Simulation summary

r2SCAN gives tetragonal TaScC2 (I4_1/amd, #141) a formation energy of -0.81 eV per atom. r2SCAN gives trigonal AlNaP (P-3m1, #164) a formation energy of -0.47 eV per atom. r2SCAN predicts that hexagonal CaLiP (P-6m2, #187) has a formation energy of -1.04 eV per atom. r²SCAN+rVV10 predicts that triclinic Te17Se12 (P1, #1) has a formation energy of 0.10 eV per atom.